First-principles data

LDA gives rhombohedral ordered In0.2Ga0.8P (#160) a heat of formation of -0.4 eV atom⁻¹.
When AuZn (Pm-3m) is measured, the formation enthalpy is -46.1 kJ/mol (298 K). MACE-MPA-0 (machine-learned potential) gives AuZn (Pnma) a heat of formation of -0.2 eV atom⁻¹.